Compound; Space group; System; Method; Remark; Emission bandwidth at room temperature for hole capture by a center of charge +1 [eV]
AlAs; -; As-site Br; HSE06; a charge may not be stable; 0.39
anatase TiO2; I41/amd, #141; Ag interstitial defect; DD-RSH-CAM; "a lower state may be missing; this method missed its lab check on levels"; 0.70